First-principles data

- sodium neptunium hafnium sulfide (Na3Np2HfS6) [C2/m, No. 12]: r2SCAN average Bader charge of Na 0.86 e, average Bader charge of Np 1.79 e, average Bader charge of Hf 2.13 e, average Bader charge of S -1.38 e
- CoNiGa2 intermetallic [P4/mmm, No. 123]: r2SCAN average Bader charge of Co -0.26 e, average Bader charge of Ni -0.38 e, average Bader charge of Ga 0.32 e
- C14H12ClNO2S [P-1, No. 2]: r2SCAN+rVV10 average Bader charge of C 0.15 e, average Bader charge of H 0.16 e, average Bader charge of O -1.24 e, average Bader charge of N -1.35 e, average Bader charge of S 0.07 e, average Bader charge of Cl -0.28 e
- thorium rhodium boride (ThRh4B4) [P42/nmc, No. 137]: r2SCAN average Bader charge of Th 2.02 e, average Bader charge of Rh -0.33 e, average Bader charge of B -0.17 e
- Cs2CaI3Br [Immm]: r2SCAN+rVV10 average Bader charge of Cs 0.84 e, average Bader charge of Ca 1.52 e, average Bader charge of I -0.80 e, average Bader charge of Br -0.82 e
- distrontium germanide [Fm-3m, No. 225]: r2SCAN average Bader charge of Sr 1.30 e, average Bader charge of Ge -2.59 e
- CoNiO9P2Zn [Pnma, No. 62]: r2SCAN+U average Bader charge of Zn 1.47 e, average Bader charge of Ni 1.45 e, average Bader charge of Co 1.80 e, average Bader charge of P 3.88 e, average Bader charge of O -1.39 e
- hafnium copper carbide (Hf6CuC4) [Cmcm, No. 63]: r2SCAN average Bader charge of Hf 1.75 e, average Bader charge of Cu -1.83 e, average Bader charge of C -2.17 e
- Ca2LaRu intermetallic [Cmcm, No. 63]: r2SCAN+rVV10 average Bader charge of Ca 1.09 e, average Bader charge of La 0.34 e, average Bader charge of Ru -2.45 e
- Ca2O7Te2 [Cm, No. 8]: r2SCAN average Bader charge of Ca 1.64 e, average Bader charge of Te 2.82 e, average Bader charge of O -1.28 e
- sodium rhodium oxide (Na2Rh3O6) [C2/m, No. 12]: r2SCAN average Bader charge of Na 0.89 e, average Bader charge of Rh 1.41 e, average Bader charge of O -1.00 e
- AgTi3Se6 [R-3]: r2SCAN average Bader charge of Ag 0.46 e, average Bader charge of Ti 1.69 e, average Bader charge of Se -0.92 e
- CaLaPt2Zn2 intermetallic [P-3m1, No. 164]: r2SCAN average Bader charge of Ca 1.41 e, average Bader charge of La 1.61 e, average Bader charge of Pt -1.53 e, average Bader charge of Zn 0.02 e
- Ni3Zn2Ga2 [R-3m]: r2SCAN average Bader charge of Ni -0.38 e, average Bader charge of Zn 0.26 e, average Bader charge of Ga 0.31 e
- calcium fluoroberyllate [I41/amd, No. 141]: r2SCAN average Bader charge of Ca 1.71 e, average Bader charge of Be 1.78 e, average Bader charge of F -0.87 e